{"formula": "Tm₂Cd₆Zn", "sg": "C2/m", "xc": "PBEsol, at 300 K with vibrations", "volume at 300 K with vibrations by PBEsol [Å³ per atom]": 21.18}
{"formula": "Cs3In4Ga4Sn", "sg": "I-4m2", "xc": "r2SCAN", "volume [Å³/atom]": 32.5}
{"formula": "Hg₂NI", "sg": "Fd3̄m", "xc": "HSE06", "calculated band gap [eV]": 1.46}
{"formula": "Na₃PoTe₂", "sg": "Cmcm", "xc": "r2SCAN+rVV10", "net moment [μB/atom]": 0.00}
{"formula": "B3 aluminum antimonide", "xc": "at 0 K, r2SCAN", "largest clamped Pockels coefficient r [pm/V]": 2.21, "largest clamped n³r [pm/V]": 71.9, "clamped n³r over the permittivity along the field in the best direction [pm/V]": 6.24}
{"formula": "NaAgAl", "sg": "Cmcm", "xc": "r2SCAN", "lowest plasma frequency of any direction [eV]": 3.10, "highest plasma frequency of any direction [eV]": 6.81, "root-mean-square Fermi velocity [10⁵ m/s]": 10.04, "resistivity times mean free path [10⁻¹⁶ Ω m²]": 16.3, "resistivity times mean free path, along the best axis [10⁻¹⁶ Ω m²]": 11.2, "resistivity times mean free path, along the worst axis [10⁻¹⁶ Ω m²]": 47.0}
{"formula": "TiTa2", "sg": "I4/mmm", "xc": "PBE", "density [g/cm³]": 12.66, "energy above competing phases [meV/atom]": 72, "cohesive energy [eV/atom]": 7.11, "states at Fermi level [per eV per atom]": 2.06}
{"formula": "AuAsTe₂", "sg": "P3m1", "xc": "HSE06", "net moment [μB/atom]": 0.00}